r²SCAN+rVV10 shifted to the HSE06 gap predicts that NaYAt4 in P2/m has a direct absorption onset at α = 1 μm⁻¹ of 2.81 eV, a calculated absorption onset relative to the band gap of 0.06 eV, a direct absorption onset at α = 10 μm⁻¹ of 3.90 eV, a direct absorption coefficient at 589 nm of 0.00 per μm and a photovoltaic efficiency limit of a 0.5 μm film from direct optical transitions of 5.1 %.

r²SCAN+U shifted to the HSE06 gap gives MoCrO4F in P4/nmm a direct absorption onset at α = 1 μm⁻¹ of 4.30 eV, a calculated absorption onset relative to the band gap of 0.43 eV, a direct absorption onset at α = 10 μm⁻¹ of 4.46 eV, a direct absorption coefficient at 589 nm of 0.00 per μm and a photovoltaic efficiency limit of a 0.5 μm film from direct optical transitions of 0.0 %.

r²SCAN+U shifted to the HSE06 gap gives MnCoMg30O32 in P4/mmm a direct absorption onset at α = 1 μm⁻¹ of 5.05 eV, a calculated absorption onset relative to the band gap of 1.22 eV, a direct absorption onset at α = 10 μm⁻¹ of 5.09 eV, a direct absorption coefficient at 589 nm of 0.00 per μm and a photovoltaic efficiency limit of a 0.5 μm film from direct optical transitions of 0.0 %.

r²SCAN shifted to the HSE06 gap with spin–orbit coupling predicts that Bi3HfNbO9 in P21 has a direct absorption onset at α = 1 μm⁻¹ of 3.94 eV, a calculated absorption onset relative to the band gap of 0.27 eV, a direct absorption onset at α = 10 μm⁻¹ of 4.40 eV, a direct absorption coefficient at 589 nm of 0.00 per μm and a photovoltaic efficiency limit of a 0.5 μm film from direct optical transitions of 0.1 %.

r²SCAN+U shifted to the HSE06 gap gives orthorhombic perovskite yttrium cobaltite a direct absorption onset at α = 1 μm⁻¹ of 3.27 eV, a calculated absorption onset relative to the band gap of 0.10 eV, a direct absorption onset at α = 10 μm⁻¹ of 3.48 eV, a direct absorption coefficient at 589 nm of 0.00 per μm and a photovoltaic efficiency limit of a 0.5 μm film from direct optical transitions of 2.5 %.

r²SCAN shifted to the HSE06 gap gives NaRuF6 in R-3 a direct absorption onset at α = 1 μm⁻¹ of 3.88 eV, a calculated absorption onset relative to the band gap of 0.08 eV, a direct absorption onset at α = 10 μm⁻¹ of 3.98 eV, a direct absorption coefficient at 589 nm of 0.00 per μm and a photovoltaic efficiency limit of a 0.5 μm film from direct optical transitions of 0.1 %.

r²SCAN+rVV10 shifted to the HSE06 gap predicts that Sn2HgBr6 in C2/m has a direct absorption onset at α = 1 μm⁻¹ of 2.95 eV, a calculated absorption onset relative to the band gap of 0.31 eV, a direct absorption onset at α = 10 μm⁻¹ of 3.63 eV, a direct absorption coefficient at 589 nm of 0.00 per μm and a photovoltaic efficiency limit of a 0.5 μm film from direct optical transitions of 4.6 %.

r²SCAN+rVV10 shifted to the HSE06 gap gives KLa5C2Cl10 in P21/c a direct absorption onset at α = 1 μm⁻¹ of 2.85 eV, a calculated absorption onset relative to the band gap of 0.00 eV, a direct absorption onset at α = 10 μm⁻¹ of 2.89 eV, a direct absorption coefficient at 589 nm of 0.00 per μm and a photovoltaic efficiency limit of a 0.5 μm film from direct optical transitions of 6.4 %.